{"formula": "Sb4 Te3", "sg": "R3̄m, rhombohedral", "case": "Cd-on-Sb substitution (Cd_Sb) (3-fold site), sublattice concentration 1/16", "xc": "TM", "calculated ε(lowest unoccupied) − ε(highest occupied) [eV]": 0.000}
{"formula": "chalcopyrite AgGaS₂", "sg": "I4̄2d, tetragonal", "case": "Nb-on-Ga substitution (Nb_Ga), sublattice concentration 1/8", "xc": "r2SCAN0", "calculated ε(lowest unoccupied) − ε(highest occupied) [eV]": 2.098, "net spin magnetization integrated over the cell [μ_B]": 2, "largest atomic spin magnetic moment [μ_B]": 1.290}
{"formula": "Hg7 Se2 Te5", "sg": "Cm, monoclinic", "case": "neutral vacant Hg site (Va_Hg) (site 7 of 7), supercell of 42 atoms", "xc": "r2SCAN+rVV10", "calculated ε(lowest unoccupied) − ε(highest occupied) [eV]": 0.000}
{"formula": "Hf1 O4 Sn1", "sg": "I4̄m2, tetragonal", "case": "neutral vacant Sn site (Va_Sn), supercell of 30 atoms", "xc": "HSE06", "calculated ε(lowest unoccupied) − ε(highest occupied) [eV]": 2.423, "net spin magnetization integrated over the cell [μ_B]": 4, "largest atomic spin magnetic moment [μ_B]": 0.670}